DFT-r2SCAN gives AsCa in No. 194 (NiAs-type input structure) a ρ of 3.610 g/cc, a mean nearest-neighbour distance of 3.020 Å, a lattice parameter a of 3.888 Å, a unit-cell parameter c of 8.083 Å and a shortest Ca nearest-neighbor distance of 3.020 Å.

DFT-r2SCAN gives Al3CuNi4 in No. 123 a ρ of 6.851 g/cc, a mean nearest-neighbour distance of 2.457 Å, a lattice parameter a of 3.987 Å, a unit-cell parameter c of 5.782 Å and an average nearest-neighbor distance at the 12-coordinate Cu site of 2.588 Å.

DFT-r2SCAN gives Nb3CrC2N2 in P3m1 a ρ of 7.539 g/cc, a mean nearest-neighbour distance of 2.155 Å, a lattice parameter a of 3.020 Å, a unit-cell parameter c of 10.67 Å and an average nearest-neighbor distance at the 6-coordinate Cr site of 2.156 Å.

DFT-r2SCAN gives Au3Cd4 in I4/mmm a ρ of 12.65 g/cc, a mean nearest-neighbour distance of 2.888 Å, a lattice parameter a of 3.650 Å, a unit-cell parameter c of 20.51 Å and an average nearest-neighbor distance at the 10-coordinate Cd site of 2.969 Å.

DFT-PBEsol predicts that PbS3Se2Zn4 in No. 119 has a ρ of 5.251 g/cc, a mean nearest-neighbour distance of 2.417 Å, a lattice parameter a of 3.931 Å, a unit-cell parameter c of 29.58 Å and an average nearest-neighbor distance at the 4-coordinate Pb site of 2.899 Å.

DFT-PBEsol predicts that CoSnZn2 in No. 194 has a ρ of 8.339 g/cc, a mean nearest-neighbour distance of 2.465 Å, a lattice parameter a of 4.225 Å, a unit-cell parameter c of 7.943 Å and an average nearest-neighbor distance at the 11-coordinate Zn site of 2.772 Å.

DFT-r2SCAN predicts that CNi2P2Sr2 in No. 12 has a ρ of 4.854 g/cc, a mean nearest-neighbour distance of 2.191 Å, a lattice parameter a of 11.17 Å, a b of 3.935 Å, a unit-cell parameter c of 7.029 Å and a β (conventional cell) of 125.7 degrees.

DFT-r2SCAN predicts that L12 HfPt3 in No. 221 has a ρ of 19.71 g/cc, a mean nearest-neighbour distance of 2.833 Å, a lattice parameter a of 4.007 Å and an average nearest-neighbor distance at the 12-coordinate Hf site of 2.833 Å.